r2SCAN+U run on V2SiO4 in Fd-3m finished: ΔHf = -2.6 eV atom⁻¹